alpha-Al2O3 (space group R-3c), oxygen-vacancy-assisted migration of oxygen-site sulfur, path: the lowest for long-range travel, charge +2 / hybrid DFT (HSE06) (remark: a rival form or path lies close; not checked against measurements) / lowest principal component of the activation elastic dipole tensor, transition state minus the orientation average of the ground state (positive if the crystal expands) -4.9 eV / intermediate principal component of the activation elastic dipole, saddle point minus orientation-averaged ground state (positive if it expands the crystal) 11.4 eV / highest principal value of the activation elastic dipole tensor (saddle point minus orientation-averaged ground state, positive for expansion) 13.9 eV